| compound | symmetry | method | formation energy from the elements [eV atom⁻¹] |
|---|---|---|---|
| triclinic sodium iron oxide (Na<sub>7</sub>Fe<sub>9</sub>O<sub>18</sub>) | P-1, #2 | r2SCAN+U+rVV10 | -1.68 |